Crystal & Case & Functional & Remark & Energy relative to N on the surface [eV] \\
\hline
interstitial nitrogen just below the ruthenium (0001) surface & least tightly bound of 6 adsorbed N per cell (10.5 per nm²), incorporated at its most favorable site 2.15 to 4.3 Å into the slab, with the others kept on the surface & BEEF-vdW on rescaled rev-vdW-DF2 geometries & the same calculation in rev-vdW-DF2 missed its lab check on pure metals; reference state: metastable, as a structure with two adatoms bonded lies lower & 1.03 \\
interstitial nitrogen just below the platinum (111) surface & least tightly bound of 2 adsorbed N per cell (4.2 per nm²), incorporated at its most favorable site 2.15 to 4.3 Å into the slab, with the others kept on the surface & RPBE on rescaled rev-vdW-DF2 geometries & the same calculation in rev-vdW-DF2 missed its lab check on pure metals; reference state: metastable, as a structure with two adatoms bonded lies lower & 1.11 \\
atomic nitrogen incorporated interstitially just below the Al-terminated (100) facet of RuAl & least tightly bound of 7 adsorbed N per cell (9.8 per nm²), incorporated at its most favorable site 2.15 to 4.3 Å into the slab, with the others kept on the surface & BEEF-vdW on rescaled rev-vdW-DF2 geometries & the same calculation in rev-vdW-DF2 missed its lab check on pure metals & 1.51 \\
subsurface interstitial N under the Ni/Si-terminated NiSi(111) surface & axes b < a < c, the most weakly bound atom of an adsorbed layer of 10.4 N atoms/nm² (8 per cell), with the others left on the surface, most stable site up to 2.15 Å deep & BEEF-vdW on rescaled rev-vdW-DF2 geometries & the same calculation in rev-vdW-DF2 missed its lab check on pure metals; a whole plane shifted sideways, so it may depend on the slab's size; metastable, as a structure with a displaced host atom lies lower & 0.46 \\